crystal  space group  system  theory  computed bandgap energy [eV]
Nb2ReS6  #8  -  HSE06+D3(BJ)  0.00
Al6SbAs5  #146  -  LC-ωPBE  6.43
Rb3TaCO8  #8  -  HSE06 hybrid DFT  5.79
Sc2TiO  #194  ε_biax = +1% in the (0001) plane  BEEF-vdW  0.00